r²SCAN predicts that CsYSe2 (R-3m) has a bulk modulus of 38 GPa.
GGA-PBEsol gives HfMn3 (P3m1) a bulk modulus of 215 GPa.
r²SCAN+rVV10 gives HfSc2S4 (#12) a bulk modulus of 85 GPa.
r²SCAN+rVV10 predicts that GaRbTe2 (#140) has a bulk modulus of 22 GPa.
r²SCAN gives GdPdPb (P-62m) a bulk modulus of 90 GPa.
r²SCAN+rVV10 gives Na2SO3 (P-3) a bulk modulus of 50 GPa.
r²SCAN+rVV10 predicts that GaHo2Sb4 (#115) has a bulk modulus of 61 GPa.
r²SCAN+U predicts that VPt4Cu4La16Ba7O40 (#5) has a bulk modulus of 117 GPa.
r²SCAN gives MgZr2N3 (C2/m) a bulk modulus of 220 GPa.
GGA-PBEsol gives Sr3AuZr4As8O32 (#1) a bulk modulus of 51 GPa.
r²SCAN+rVV10 gives BeZn3S4 (#121) a bulk modulus of 85 GPa.
r²SCAN gives FeMo4Ta5 (#166) a bulk modulus of 227 GPa.